Computed values

Compound	Space group	Theory	ΔE_mix vs. C2/m CaThI6 and C2/m CaThBr6 [meV atom⁻¹]
ThCaI4Br2	C2	r²SCAN+D4	8.863
ThCaI2Br4	C2	r²SCAN+D4	-1.738